DFT results

formula; space group; method; result
hexagonal CoK6S4; P6_3mc; r2SCAN+rVV10; "single-crystal elastic constant C11 47.4 GPa; single-crystal elastic constant C12 19.0 GPa; single-crystal elastic constant C13 18.9 GPa; single-crystal elastic constant C33 35.6 GPa; single-crystal elastic constant C44 14.4 GPa"
cubic AlZnRhNi; F-43m; r2SCAN; "single-crystal elastic constant C11 199 GPa; single-crystal elastic constant C12 185 GPa; single-crystal elastic constant C44 112 GPa"